Calculated properties

With ωB97M-V/C-PCM//B3LYP-D4, we obtain for the aqueous oxidation of the Si-H bond of Si(SiH3)(CH3)(OH)-H (a cluster model of silicon with carbon) by HO2⁻ (3 more waters included explicitly, 1 mol dm⁻³ etchant, oxidation proceeds stepwise) (remark: this method missed its lab check; the change with temperature is unreliable) a log10 of the Eyring rate per bond in s⁻¹ (80 °C, 1 mol/L of etchant) of 3.7.
Calculations on the aqueous cleavage of the Si-N bond of Si(OH)3-NHSiH3 (a cluster model of silicon nitride) by water (helped by NH4⁺) (with 3 extra explicit water molecules and 1 M etchant, via an associative route) with ωB97M-V/C-PCM//B3LYP-D4 (remark: this method missed its lab check; the change with temperature is unreliable; ωB97M-V's Si-N barriers are far below those from measured etch rates) yield a log10 of the Eyring rate per bond in s⁻¹ (80 °C, 1 mol/L of etchant) of 0.0.
Calculations on the aqueous cleavage of the Si-O bond of SiF-O at a corner of the cage Si4O6, whose other corners bear H (a cluster model of SiO2) by HF2⁻ (with 3 extra explicit water molecules and 1 M etchant, via an associative route) with PBE0-D3(BJ)/SMD//B3LYP-D4 (remark: this method missed its lab check; the change with temperature is unreliable) yield a log10 of the Eyring rate per bond in s⁻¹ (80 °C, 1 mol/L of etchant) of 5.8.
Calculations on the aqueous cleavage of the Si-N bond of Si(OH)-NH at a corner of the cage Si4(NH)6, whose other corners bear H (a cluster model of silicon nitride) by acid hydrolysis with H3O⁺ (with 3 extra explicit water molecules and 1 M etchant, via an associative route) with r²SCAN-D4/SMD//B3LYP-D4 (remark: this method missed its lab check; the change with temperature is unreliable; ωB97M-V's Si-N barriers are far below those from measured etch rates) yield a log10 of the Eyring rate per bond in s⁻¹ (80 °C, 1 mol/L of etchant) of 9.5 and a log10 of the Eyring rate per bond in s⁻¹ (160 °C, 1 mol/L of etchant) of 9.5.